| formula | system | theory | remark | result |
|---|---|---|---|---|
| amorphous In-Zn oxide (In:Zn = 1:2) | In atom (bonded to 6 O; 3.60 Å from the defect) at an O vacancy holding one H (charge -1; as H on metal; the missing O was bonded to 4 Zn; nearest metals Zn at 1.6 Å, Zn at 1.6 Å, Zn at 1.8 Å, Zn at 2.1 Å and Zn at 3.3 Å) | HSE06 on r²SCAN geometries | such values missed their lab check, which had only other elements; a learned potential made the glass; it may ionize in a larger cell; metals trap two of the electrons, and in HSE06 such forms are almost never as stable as charge +1 | C_Q (e²qQ/h) of ¹¹⁵In -283 MHz |
| a-SiO2 (4.1 OH/nm²) | band of the rock of CH3 bonded to C (mixed with the C-C stretch of CH3 bonded to C; 2 modes per cell) at the reacting site before the step O-H* + O-Ru(EtCp)* → (O)2Ru* + EtCpH (earlier: Ru(EtCp)(dmpd) binds at O-H and loses dmpd as Hdmpd; dmpd = 2,4-dimethylpentadienyl), cell covering 1.5 square nanometres | rev-vdW-DF2 | such values missed their lab check in r2SCAN+rVV10; one small patch, and a learned potential made the glass | intensity-weighted mean harmonic frequency 1049 cm-1 |